DFT results

We ran DD-r²SCAN on substitutional S in c-Si (total magnetic moment 1 μB for q = +1 and 0 μB for q = 0) and found that its mass-weighted lattice relaxation ΔQ between the +1 and 0 charge states is 0.35 amu^½ Å and its largest atom displacement on changing charge state, +1/0 is 0.02 angstrom. When the aqueous cleavage of the Si-O bond of Si(OH)2F-OSiH3 (a cluster model of SiO2) by water (helped by H2SO4) (3 further explicit waters, etchant at 1 mol/L, its parts already together, associative path) is calculated with B3LYP-D4/C-PCM (remark: this method missed its lab check), the ΔG(lower → upper point) at T = 25 °C using the barrier-determining pair from ωB97M-V is 63.0 kJ mol⁻¹.